{"compound": "Ca2PdSn", "space_group": "No. 123", "method": "DFT-PBEsol", "G_VRH [GPa]": 25.15, "Hill Young's modulus E_H [GPa]": 64.59, "stiffness matrix element C11 [GPa]": 74.97, "stiffness matrix element C12 [GPa]": 31.58, "stiffness matrix element C13 [GPa]": 39.18, "stiffness matrix element C33 [GPa]": 79.99}
{"compound": "FeInRh2", "space_group": "No. 225", "method": "DFT (LDA)", "volume per atom [Å³ per atom]": 14.3}
{"compound": "Pt4Ta3", "space_group": "No. 139", "method": "HISS", "DOS within ~0.2 eV of E_F [states/eV per atom]": 0.309}
{"compound": "Ta2NbMo3C3", "space_group": "P3m1", "method": "DFT-r2SCAN", "electrical resistivity at 300 K [μΩ cm]": 14.7}